Formula; System; Theory; Remark; Result
Ti-substitutional Hf in freestanding ML TiS3; -; HSE06; "a lower bound, as the guest's own compounds aren't counted; not checked against measurements"; "defect formation energy in the neutral charge state, Ti-rich limit, hcp Hf reference -0.82 eV; defect formation energy in the neutral charge state, S-rich limit, hcp Hf reference -5.30 eV"
aqueous cleavage of the Si-O bond of Si(OH)3-OB(OH)3⁻ (a cluster model of borosilicate glass) by HF with H3O⁺; associative mechanism, 3 additional explicit waters, preformed etchant complex at 1 mol/L; r2SCAN-D4/SMD//B3LYP-D4; "this method missed its lab check; the change with temperature is unreliable"; log10 k (Eyring, per bond, k in s⁻¹, 80 °C, 1 M preassociated etchant) 5.5
aqueous [CoCl2(OH)(H2O)2]⁻ ion; trigonal bipyramidal, quartet; B3LYP-D4/C-PCM with no outer waters; -; "bond length d(Co-Cl) 2.348 Å; Co–OH distance 1.918 Å; shortest Co–O(water) distance 2.172 Å; max. cobalt–water bond length r(Co–Ow) 2.444 Å"
amorphous phase of In-Ga-Zn-O with 2:1:2 cation stoichiometry; "Zn atom (neighbours O at 1.92, 1.92, 2.02 and 2.09 Å; nearest metal Zn at 2.98 Å; 2.65 Å from the defect) at interstitial H (charge +1; as a hydroxyl; nearest metals In at 2.6 Å, Zn at 2.7 Å, In at 2.7 Å, In at 2.7 Å and In at 2.8 Å)"; r2SCAN ΔSCF; "not checked against measurements; a learned potential made the glass; without the cell's charged background, about 0.2 eV higher per unit of positive charge"; Zn 2p core-level binding energy shift relative to the Zn average in the defect-free film 0.16 eV